AlCa10NbO50Si10Ti8 (P-1)
functional: HSE06
calculated band gap with spin-orbit coupling: 4.59 eV